* NiPt6Ru in No. 123, in the unit cell of RuIr6Ni: DFT-HSE06 density of states within about 0.2 eV of the Fermi level 0.502 states/eV per atom, spin polarisation near the Fermi level 11.64 %
* Fe3B2 in P4/mbm: DFT (LDA) density of states within about 0.2 eV of the Fermi level 0.868 states/eV per atom, spin polarisation near the Fermi level -27.23 %, largest spin moment on one atom 1.740 μB
* GaCu2Mn in No. 123: DFT-r2SCAN (remark: not the ground state) density of states within about 0.2 eV of the Fermi level 0.501 states/eV per atom, mean Fermi velocity 6.140 10⁵ m/s, spin polarisation near the Fermi level -36.94 %, largest spin moment on one atom 3.782 μB, energy relative to the Fm-3m structure 46.97 meV/atom
* Zr2TiC2 in No. 71, in the unit cell of HfZr2C2: AM05 density of states within about 0.2 eV of the Fermi level 0.558 states/eV per atom
* Ta2P3 in No. 12, in the unit cell of W2P3: DFT-r2SCAN density of states within about 0.2 eV of the Fermi level 0.448 states/eV per atom
* La4PTe3 in No. 65: DFT-HSE06 density of states within about 0.2 eV of the Fermi level 0.420 states/eV per atom
* GaHg2PtGd4 in No. 47, -2.25% strain along the [010] axis, no transverse cell relaxation: DFT-PBEsol density of states within about 0.2 eV of the Fermi level 0.815 states/eV per atom, spin polarisation near the Fermi level 2.44 %, largest spin moment on one atom 7.028 μB, energy relative to the unstrained cell 3.412 meV/atom, uniaxial stress, positive in tension -2.214 GPa
* Sn2In7 in No. 162: DFT-PBEsol density of states within about 0.2 eV of the Fermi level 0.553 states/eV per atom
* isoferroplatinum (Pt3Fe), under biaxial strain of +1.6% in the (001) plane, other dimensions fixed: DFT-r2SCAN (remark: not the ground state) density of states within about 0.2 eV of the Fermi level 0.570 states/eV per atom, mean Fermi velocity 4.866 10⁵ m/s, spin polarisation near the Fermi level -12.81 %, largest spin moment on one atom 3.689 μB; vs measured: unstrained Pt3Fe (Cu3Au type, Pm-3m): ordered moment = 3.3 μB (for Fe, 0 K, saturation moment)
* IrFeLaAsP in No. 21: DFT-HSE06 density of states within about 0.2 eV of the Fermi level 0.283 states/eV per atom
* ZrLa2O2 in No. 139: DFT-HSE06 density of states within about 0.2 eV of the Fermi level 0.843 states/eV per atom
* La4As2SSe2 in No. 12, under uniaxial strain of +2% in the [010] direction: DFT-HSE06 density of states within about 0.2 eV of the Fermi level 0.174 states/eV per atom
* Rh3TiCa2 in No. 166, +3.6% biaxial strain parallel to (11-20): LAK density of states within about 0.2 eV of the Fermi level 0.820 states/eV per atom
* Cu4PdSr in No. 187, +1.5% biaxial strain parallel to (0001): N12 (remark: doubtful: the k-mesh, or the interpolation on it, may be too coarse) density of states within about 0.2 eV of the Fermi level 0.311 states/eV per atom
* RuCo6Ag3 in P3m1, +3.6% uniaxial strain along [1-100]: DFT (LDA) density of states within about 0.2 eV of the Fermi level 0.895 states/eV per atom, spin polarisation near the Fermi level -34.55 %, largest spin moment on one atom 1.632 μB
* AlFe2Ti in No. 123, -0.75% biaxial strain parallel to (100): vdW-DF2 density of states within about 0.2 eV of the Fermi level 1.253 states/eV per atom, mean Fermi velocity 1.880 10⁵ m/s, spin polarisation near the Fermi level -26.33 %, largest spin moment on one atom 0.181 μB, energy relative to the unstrained cell 1.658 meV/atom, mean in-plane stress, positive in tension -2.490 GPa